Calculated properties

Compound & Symmetry & Functional & ΔH_f [eV per atom] \\
\hline
LaLuO3 & C2/m & PBEsol & -3.5 \\
Cu2ScGaO4 & #164 & MACE-MPA-0 (machine-learned potential) & -2.0 \\